Computed values

| Crystal | Symmetry | Case | Theory | Remark | Result |
|---|---|---|---|---|---|
| W2NiAl3 | R-3m | - | EAM (force field) | doubtful: it relaxed to a cell whose proportions differ from the given one's by over 8% | shear modulus (Hill average) 59.46 GPa; Young's modulus (Hill average) 160.4 GPa; elastic constant C11 252.8 GPa; elastic constant C12 137.0 GPa; elastic constant C13 134.2 GPa; elastic constant C33 272.4 GPa |
| rhombohedral barium hexafluoroplumbate (BaPbF6) | R-3, #148 | applied [1-100]–[0001] shear of +4.5% | r²SCAN | without LO-TO splitting | top optical phonon 514 cm⁻¹ |